Calculated properties

LDA gives a P_S center in V5S4 in I4/m, tetragonal (1 of 12 replaced) an average DOS within approximately ±0.4 eV of the Fermi level of 0.647 states/eV per atom.
optB86b-vdW predicts that the ordered MgSe0.5Te0.5 (110) surface in I-42d, tetragonal (17.5-Å-thick slab) (remark: doubtful: it includes the strain energy of another functional's geometry) has a surface energy σ of 0.5 J/m2.
r2SCAN gives an Ag_Cu center (next to 2 Cu) in La3NiCu3 in P-1, triclinic (1 of 12 replaced) an a of 4.006 Å, a b lattice parameter of 5.776 Å, a unit-cell edge length c of 14.99 Å, an average distance from the dopant site to its 2 nearest neighbors of 2.808 Å and a relative change in volume per atom of 1.315 %.
LDA predicts that Sn substituting for Sb (site 4 of 4) in HgGa4Sb4Se in Cm (1 in 12) has a calculated occupied-unoccupied gap of 0.000 eV.
rVV10 gives a freestanding sheet of NbVS5 in P2_1/m, monoclinic (1L) a cleaving energy of 0.5 J/m2.
r²SCAN+D3(BJ) predicts that a P_S center in AgBiSBr2 in Cmcm, orthorhombic (1 of 6 replaced) has an a of 4.045 Å, a b lattice parameter of 13.99 Å, a unit-cell edge length c of 9.187 Å, an average distance from the dopant site to its 4 nearest neighbors of 2.552 Å and a relative change in volume per atom of 0.192 %.
PET-MAD-S 1.6 (machine-learned potential) gives Se substituting for S in BaS2 in C2/c (1 in 16) a substitution energy E_sub of 0.2 eV.
PBEsol predicts that the SrMgLaIn (110) surface in F-43m, cubic (14.0-Å-thick slab) has an average DOS within approximately ±0.2 eV of the Fermi level of 0.716 states/eV per atom.